Simulation summary

Si₀.₅Ge₀.₅(100)-(2×1), one H on each dimer atom, with 4.9 H nm⁻² subsequently substituted by Cl, reaction H(surface) + HCl(g) → Cl(surface) + H2(g), lateral cell area of 1.23 nm² by HSE06//r2SCAN+rVV10 (remark: r2SCAN+rVV10 missed its lab check on metals; one random arrangement of the alloy) => average ΔE of reaction over the coverage range from zero to the present coverage -0.56 eV, average ΔE of reaction over the coverage range from 3.3 per nm² to the present coverage -0.38 eV
initially clean Ni(111) after adsorption of 1.6 S atoms per nm², reaction H2S(g) → S(surface) + H2(g), lateral cell area of 0.62 nm² by rev-vdW-DF2//r2SCAN+rVV10 (remark: r2SCAN+rVV10 missed its lab check; its electronic state is in doubt) => average ΔE of reaction over the coverage range from zero to the present coverage -2.04 eV
rearranged fluorinated (1̄11)-oriented monoclinic ZrO₂ surface with F, after adsorption of 6.0 × 10¹⁴ HF molecules/cm², reaction HF(g) → HF(surface, split or whole), lateral cell area of 1.33 nm² by HSE06//r2SCAN+rVV10 (remark: not checked against measurements; a rebuilt layer, which a real surface needn't reach) => average ΔE of reaction over the coverage range from zero to the present coverage -0.97 eV, average ΔE of reaction over the coverage range from 4.5 per nm² to the present coverage -1.09 eV
initially bare Ge(100), with buckled dimers (p(2×2)), after adsorbing 9.4 N per nm², reaction NH3(g) → N(surface) + 3/2 H2(g), 1.28 nm² cell by HSE06//r2SCAN+rVV10 (remark: r2SCAN+rVV10 missed its lab check on metals; a rebuilt layer, which a real surface needn't reach) => average ΔE of reaction over the coverage range from zero to the present coverage 1.38 eV
AlN(10-10), with one NH2 on each top Al and one H on each top N, after replacing 1.1 NH2 per nm² by Cl, reaction NH2(surface) + HCl(g) → Cl(surface) + NH3(g), 0.93 nm² cell by HSE06//r2SCAN+rVV10 (remark: not checked against measurements) => average ΔE of reaction over the coverage range from zero to the present coverage -1.04 eV
initially clean Cu(110) after adsorption of 5.6 O atoms per nm², reaction H2O(g) → O(surface) + H2(g), lateral cell area of 0.72 nm² by r2SCAN+rVV10 (remark: this method missed its lab check; a rebuilt layer, which a real surface needn't reach) => average ΔE of reaction over the coverage range from zero to the present coverage 0.29 eV
O adsorbed on clean TiN(100), coverage 16.8 nm⁻², reaction O(g) → O(surface), lateral cell area of 0.71 nm² by RPBE//r2SCAN+rVV10 (remark: not checked against measurements; a rebuilt layer, which a real surface needn't reach; the slab may be too thin) => average ΔE of reaction over the coverage range from zero to the present coverage -5.78 eV
initially bare bixbyite Y2O3(111), after adsorbing 1.5 HCl per nm², reaction HCl(g) → HCl(surface, split or whole), 1.94 nm² cell by RPA@PBEsol//r2SCAN+rVV10 (remark: not checked against measurements) => average ΔE of reaction over the coverage range from zero to the present coverage -3.23 eV
bare 2×2-reconstructed Si(111) containing adatoms and rest atoms, following hydrogen adsorption to 5.2 × 10¹⁴ cm⁻², reaction 1/2 H2(g) → H(surface), lateral cell area of 1.53 nm² by RPBE//r2SCAN+rVV10 (remark: r2SCAN+rVV10 missed its lab check on metals; a rebuilt layer, which a real surface needn't reach) => average ΔE of reaction over the coverage range from zero to the present coverage -0.77 eV, average ΔE of reaction over the coverage range from 3.9 per nm² to the present coverage -0.89 eV
initially bare GaN(10-10), after adsorbing 9.1 HCl per nm², reaction HCl(g) → HCl(surface, split or whole), 0.99 nm² cell by RPA@PBEsol//r2SCAN+rVV10 (remark: not checked against measurements; a rebuilt layer, which a real surface needn't reach) => average ΔE of reaction over the coverage range from zero to the present coverage -2.03 eV
rearranged OH-terminated amorphous InGaZnO₄ after adsorption of 6.9 HCl/nm², reaction HCl(g) → HCl(surface, split or whole), lateral cell area of 1.16 nm² by r2SCAN+rVV10 (remark: not checked against measurements; a rebuilt layer, which a real surface needn't reach; one patch of a glass that a learned potential made) => average ΔE of reaction over the coverage range from zero to the present coverage -1.47 eV, average ΔE of reaction over the coverage range from 5.2 per nm² to the present coverage -1.27 eV
rearranged form of hydroxylated hexagonal La2O3(0001), with OH, after adsorbing 3.3 HF per nm², reaction HF(g) → HF(surface, split or whole), 1.20 nm² cell by RPBE//r2SCAN+rVV10 (remark: not checked against measurements; a rebuilt layer, which a real surface needn't reach) => average ΔE of reaction over the coverage range from zero to the present coverage -1.50 eV, average ΔE of reaction over the coverage range from 1.7 per nm² to the present coverage -1.64 eV
initially clean Al(110) after adsorption of 2.2 S atoms per nm², reaction S(g) → S(surface), lateral cell area of 0.90 nm² by RPBE//r2SCAN+rVV10 (remark: r2SCAN+rVV10 missed its lab check) => average ΔE of reaction over the coverage range from zero to the present coverage -4.37 eV
wurtzite ZnO(0001) hydroxylated with 5.6 bridging OH per nm², after substitution of 1.8 OH per nm² by Br, reaction OH(surface) + HBr(g) → Br(surface) + H2O(g), lateral cell area of 1.08 nm² by rev-vdW-DF2//r2SCAN+rVV10 (remark: not checked against measurements; a rebuilt layer, which a real surface needn't reach; the polar slab has an unscreened field) => average ΔE of reaction over the coverage range from zero to the present coverage -1.31 eV, average ΔE of reaction over the coverage range from 0.9 per nm² to the present coverage -1.26 eV
initially clean rutile TiO₂(110) with 2.6 adsorbed HF molecules per nm², reaction HF(g) → HF(surface, split or whole), lateral cell area of 1.15 nm² by RPBE//r2SCAN+rVV10 (remark: not checked against measurements; a rebuilt layer, which a real surface needn't reach; sensitive to the slab's thickness) => average ΔE of reaction over the coverage range from zero to the present coverage -0.95 eV, average ΔE of reaction over the coverage range from 1.7 per nm² to the present coverage -0.88 eV
rearranged form of bare β-Ga2O3(010), after adsorbing 10.2 HF per nm², reaction HF(g) → HF(surface, split or whole), 1.37 nm² cell by RPBE//r2SCAN+rVV10 (remark: not checked against measurements; a rebuilt layer, which a real surface needn't reach) => average ΔE of reaction over the coverage range from zero to the present coverage -1.01 eV, average ΔE of reaction over the coverage range from 7.3 per nm² to the present coverage -0.87 eV